Crystal, Space group, System, Theory, Remark, Result, lab value
Ba3Ni2O6, I4/mmm, -, HSE06, -, theoretical band-gap energy 0.0 eV, -
ordered LaSbO₂I₁.₅Br₀.₅, I4mm, -, GW (G₀W₀@HSE06), -, theoretical band-gap energy 2.4 eV, -
ordered Zr₀.₅Ti₂.₅S₄, Cmmm, -, r2SCAN, -, density of electronic states g(E) within roughly 0.4 eV on either side of the Fermi level 0.712 states/eV per atom, -
MoCo₄Al₅, P4/mmm, -, PBEsol, -, formation energy from the elements -0.5 eV/atom, -
Heusler NbCo₂Al, -, "-1.5% uniaxial deformation along [001], cell otherwise fixed", PBEsol, -, theoretical band-gap energy 0.0 eV, -
CuBiS₂, I-42d, at the lattice parameters of CuInS₂, BEEF-vdW, -, theoretical minimum vertical band gap 0.479 eV, unstrained CuBiS2 (Pnma): band gap = 1.65 eV
Pb₃SnSeTe₂S, Pmm2, -0.8% equibiaxial strain in (001), evGW0@r²SCAN, "doubtful: the cells may differ in a second way, such as a distortion that only some of them made, so their differences needn't come from the stated change", theoretical minimum vertical band gap 0.311 eV, -
TiSn₃SSe₇, P3m1, -, r²SCAN+D3(BJ), -, hole effective mass (harmonic mean over directions) 0.191 m₀, -
W2VS4Te2, P3m1, -, PBEsol+SOC, -, density of electronic states g(E) within roughly 0.2 eV on either side of the Fermi level 0.285 states/eV per atom; maximum atom-resolved spin moment 0.629 μB; magnitude of the largest atomic orbital magnetic moment 0.016 μB, -
ordered Hf₀.₅Ti₀.₅PdNiAl, Pmn2₁, "+2% biaxial strain parallel to (001), zero out-of-plane strain", r2SCAN, -, theoretical band-gap energy 0.0 eV, -
ordered MoS₀.₅SeTe₀.₅, P3m1, +1% equibiaxial strain in (0001), rev-vdW-DF2, -, hole effective mass (harmonic mean over directions) 0.941 m₀; elastic strain energy 2.485 meV per atom; mean in-plane stress σ_∥ (positive = tensile) 1.991 GPa, -
C₁₂H₁₆CdN₂S₈, C2/m, -, TM, doubtful: it includes the strain energy of another functional's geometry, formation energy from the elements 0.0 eV/atom, -
Pb₃ZnTe₄, P-43m, -, r2SCAN, -, formation energy from the elements -0.3 eV/atom, -
Rb3Cs3Cd6AsP5, P31m, -, revPBE0, -, theoretical band-gap energy 1.5 eV, -
ZnPb₄S₂Se₃, I-4m2, at the lattice parameters of ZnHg₄S₂Se₃, r2SCAN, -, density of electronic states g(E) within roughly 0.2 eV on either side of the Fermi level 0.126 states/eV per atom, -
Y2CoNi4Si3, P-4m2, on the lattice of Y2CoNi4Ge3, PBEsol+DMFT, -, max. long-lived d moment (PM state) 1.220 μB; instantaneous d-shell moment (maximum over sites) 1.714 μB; quasiparticle mass enhancement 2.552, -
RuPtNi3Al5, P4mm, -, PET-OMat-S (machine-learned potential), -, polycrystalline shear modulus in the Voigt-Reuss-Hill approximation 71.92 GPa; polycrystalline Young's modulus (Hill) 188.9 GPa; elastic constant C11 215.6 GPa; elastic constant C12 141.1 GPa; elastic constant C13 142.8 GPa; elastic constant C33 237.7 GPa, -
ordered Mg₀.₅Cd₀.₅Zn₂Rh₄Si, I4/mmm, +4.5% [001]/[100] shear strain, HSE06, -, theoretical band-gap energy 0.0 eV, -
K2Sb2SSe3, P1, at 4 GPa, r2SCAN, -, volume 27 Å³/atom, -
B2PAs, R3m, "+2.4% biaxial strain in the (10-10) plane, other dimensions held", GFN1-xTB (tight binding), -, electron band mass 0.42 m₀, -
ZrCoNi₆, P4/mmm, -, MN15-L, -, net magnetization 0.5 μB per atom, -
Na2AlH5, P4/mmm, -, SevenNet-l3i5 (machine-learned potential), -, formation energy from the elements -0.1 eV/atom, -
ordered Hf₀.₂₅Zr₀.₅Ti₀.₂₅Te₂, P2/m, pressure: 8 GPa, LDA, -, theoretical band-gap energy 0.0 eV, -
CmO₂, Fm-3m, "-1.5% biaxial strain parallel to (111), zero out-of-plane strain", PBEsol+U, doubtful, density of electronic states g(E) within roughly 0.2 eV on either side of the Fermi level 0.538 states/eV per atom; Fermi-surface average of v_F 2.223 10⁵ m/s; spin polarization near the Fermi level 100 %, -
NbMoPt₆, P4/mmm, -1% equibiaxial strain in (001), PBEsol, -, theoretical band-gap energy 0.0 eV, -
Cu₄CrTe₃Se, Cm, -, MACE-MPA-0 (machine-learned potential), -, bulk modulus B 49 GPa, -
hexagonal SrNiO₃, -, pressure: 3 GPa, TASK, -, hole effective mass (harmonic mean over directions) 3.814 m₀, -
ScInSn, Cmcm, -, PET-MAD-S 1.6 (machine-learned potential), -, polycrystalline shear modulus in the Voigt-Reuss-Hill approximation 35.22 GPa; polycrystalline Young's modulus (Hill) 88.16 GPa; Poisson's ratio ν_H in the Hill approximation 0.252; longitudinal sound velocity v_l (polycrystalline) 3.994 km s⁻¹; transverse wave speed c_T in a polycrystalline solid 2.301 km s⁻¹; elastic Debye temperature θ_D 266.8 K, -
V5Si, Cmmm, +1% biaxial strain in the (001) plane, r2SCAN, -, density of electronic states g(E) within roughly 0.2 eV on either side of the Fermi level 0.818 states/eV per atom; elastic strain energy 1.966 meV per atom; mean in-plane stress σ_∥ (positive = tensile) 2.733 GPa, -
CdPo, F-43m, -, LDA, -, formation energy from the elements -0.1 eV/atom, -
Cu2CdSnSeTe3, P1, -, optB88-vdW, -, theoretical band-gap energy 0.0 eV, -
Hf₂RuNiBi₂, I-42d, -, r2SCAN, -, hole effective mass (harmonic mean over directions) 0.331 m₀; polycrystalline shear modulus in the Voigt-Reuss-Hill approximation 61.90 GPa; polycrystalline Young's modulus (Hill) 160.5 GPa; elastic constant C11 223.8 GPa; elastic constant C12 85.07 GPa, -